At the MACE-MPA-0 (machine-learned potential) level, a P_C center in trigonal FeAg3C6N6 in P-31m (1 in 12) shows a ΔE_sub of 0.2 eV.

At the r²SCAN+SOC level, the (010) surface of Zr2TiN in Immm (6.1 Å film) shows a surface energy σ of 1.9 J m⁻².

According to r²SCAN+SOC, tetragonal intermetallic Y2HfGa2 (100) in P4/mbm (18.2 Å film) has a work function φ of 3.2 eV.

According to r²SCAN+rVV10, the (11-20) surface of Pd5AgSn3 in P63/mcm (7.9 Å film) has a surface energy σ of 1.4 J m⁻².

According to r²SCAN+D3(BJ), orthorhombic intermetallic Mg3Zn2 (100) in Immm (4.4 Å film) has a work function φ of 3.8 eV.

At the PBEsol level, a neutral P-on-In antisite in InAl3PAs3 in Pmm2 (32-atom cell) (remark: doubtful: the k-points may have missed a band edge, or a crossing of bands) shows a calculated electronic gap between occupied and empty levels of 0.134 eV.

At the PBEsol level, the (0001) surface of Ca3InN3 in P63/m (12.5 Å film) shows a CBM depth below vacuum of 3.2 eV.

At the HSE03 level, rhombohedral intermetallic La4Zn2In (10-11) in R-3m (8.9 Å film) shows a calculated bandgap energy of 0.0 eV.

At the PBEsol level, an Ag_Pd center in orthorhombic intermetallic BaPd2Al3 in Cmcm (1 in 8) shows a ΔE_sub of 1.4 eV.

According to r²SCAN+rVV10+SOC, Zr substituting for Ta in TaNi2Al5 in I4/mmm (1 in 5) has a ΔE_sub of -1.1 eV.

According to PBEsol+D3(BJ), a Ge_P center in ADP (H6PNO4) in I-42d (1 in 4) has a net spin magnetisation per cell of 1 μB.

According to PBEsol, a Mo_Mn center (site 1 of 3) in rhombohedral intermetallic MnGa in R-3m (1 in 13) has a density of states within about 0.4 eV of the Fermi energy of 0.822 states/eV per atom, an electron spin polarization in an energy window around EF of 11.16 %, a net spin magnetisation per cell of 21.97 μB and a maximum spin magnetic moment on a single atom of 2.082 μB.